GaAs, nearest-neighbor V_{Ga}–B_{Ga} pair, charge -1, spin 1, about Cs symmetry, nucleus: As with 4 Ga at 2.45 to 2.48 Å, 7.9 Å from the atom with the most spin, mean of 2 alike; hybrid DFT (HSE06); ⁷⁵As NQCC: 12.6 MHz; quadrupole asymmetry parameter: 0.80; atomic spin population (Voronoi partitioning): 0.041 electrons; integrated s spin density inside the atomic PAW sphere: 0.001 electrons; PAW-sphere p spin population of the atom: 0.024 electrons